{"formula": "reaction Ir(hfac)(CO)2* + O* → Ir(CF3C(O)CC(CF3)O)(CO)2* + OH* on Ir(100)", "case": "hfac: hexafluoroacetylacetonate", "xc": "optB88-vdW//rev-vdW-DF2", "remark": "this method puts whole depositions too far uphill", "reaction energy (each species adsorbed separately) [eV]": -0.37}
{"formula": "step with initial state cyclo[CH(O)CHCHCHCHCH]* and final state CHCHCHCHCHCHO* on Rh (100)", "xc": "rev-vdW-DF2", "remark": "not checked against measurements", "reaction energy (each species adsorbed separately) [eV]": -0.31}